PbAl2 in Fm-3m
functional: DFT (PBE)
remark: without LO-TO splitting
ω_max(Γ): 150 cm^-1